crystal; theory; remark; molar enthalpy of reaction at 298 K [kJ mol⁻¹]
the gas-phase reaction CH3NCO → CH3 + NCO; optB88-vdW//PBE0-D3(BJ); not checked against measurements; 373.5